compound, space group, case, method, result, lab value
2H-silicon carbide, "P6_3mc, hexagonal", "Al at the Si position, 5.56% Al doping, -0.5% biaxial strain in the (0001) plane", DFT (PBEsol), computed largest energy gap near the Fermi level 1.990 eV; computed E_gap (HOMO-LUMO) 0.000 eV, "undoped SiC (2H, P63mc): band gap 3.2 eV"
CoFe2, "Fmmm, orthorhombic", -, DFT (PBEsol), ⟨vF⟩ 3.550 10⁵ m/s; spin polarization P close to the Fermi level -31.67 %; largest single-site spin moment (m_max) 2.449 μ_B, -
WVSe2Te2, P-6m2, -, rVV10, electronic density of states near the Fermi level (within about 0.4 eV) 0.314 states/eV per atom; spin polarization P close to the Fermi level -25.16 %; largest single-site spin moment (m_max) 0.875 μ_B, -
MgO3Sn2, "C2/m, monoclinic", "freestanding sheet, 1-layer", r²SCAN+rVV10, ionization potential 5.16 eV, -